We ran BEEF-vdW on a neutral H interstitial defect (Hᵢ) in Y₂Fe₃Al [No. 194] (36-atom cell, from the pure elements) (remark: doubtful: it includes the strain energy of another functional's geometry) and found that its formation energy is -0.28 eV. We ran HSE06 on a neutral Cr vacancy (site 1 of 2) in MgFeCr4O8 [Imm2] (28-atom cell, from the pure elements) (remark: doubtful: it includes the strain energy of another functional's geometry) and found that its formation energy is 5.89 eV.